HSE06 predicts that a selenium dopant on a bismuth site (site 3 of 3) in Y4SbBi3 in No. 13 (1-in-12 replacement) has a substitution energy E_sub of -1.69 eV. PBEsol predicts that a magnesium dopant on a sulfur site (site 1 of 3) in Cu2C3S3 in No. 2 (1-in-12 replacement) has a substitution energy E_sub of 0.87 eV. MACE-MPA-0 (machine-learned potential) gives Co substituting for Cr in Cr4Fe5 in I4/mmm (1 in 12) a substitution energy E_sub of 0.06 eV. HSE06 predicts that Mn substituting for Rh in L12 TaRh3 in Pm-3m (1 in 24) has a substitution energy E_sub of 0.77 eV.